Simulation summary

Calculations on CdIr3 (Imm2) with HSE06 yield a DOS within ~0.4 eV of EF of 0.491 states/eV per atom.